Computed values

crystal & symmetry & theory & plasma frequency [eV] & rms Fermi velocity [×10⁵ m/s] & resistivity times mean free path [×10⁻¹⁶ Ω m²] & lowest plasma frequency [eV] & highest plasma frequency [eV] & resistivity times mean free path along best axis [×10⁻¹⁶ Ω m²] \\
\hline
Sn$_3$Sb$_2$Se & P2$_1$/c & r2SCAN+rVV10 & 4.33 & 6.68 & 19.8 & 4.11 & 4.71 & 18.3 \\
Cu$_2$Cr$_3$TaS$_8$ & Pm & r2SCAN meta-GGA & 1.05 & 2.09 & 109 & 0.23 & 1.76 & 41.2 \\
Sc$_5$ZrAu$_4$ & P4/mmm & r2SCAN meta-GGA & 4.04 & 4.12 & 13.5 & 2.40 & 4.65 & 10.6 \\
Y$_2$NiPt$_3$Si$_4$ & P$\bar{4}$m2 & r2SCAN meta-GGA & 4.77 & 5.52 & 12.6 & 3.74 & 5.21 & 10.5 \\